1. Be-doped, O-deficient tetragonal ZrO2 (P42/nmc) with Be on 3.12% of cation sites and compensating vacancies on 1.56% of O sites, clamped to the polar phase's (111) plane at +2% biaxial strain, in its own lowest orientation, one quasi-random Zr31BeO63 cell: HSE06 on r2SCAN+rVV10 geometries (remark: not checked against measurements; the tetragonal cell is distorted, and is tetragonal only on average) calculated band-gap energy (counting any defect levels) 5.55 eV
2. polar orthorhombic (Pca21) HfO2 with Ti on 6.25% of the cation sites, clamped to the polar phase's (001) plane at +3% biaxial strain, in its own lowest orientation, one quasi-random Hf30Ti2O64 cell: LDA (remark: not checked against measurements) calculated band-gap energy (counting any defect levels) 3.01 eV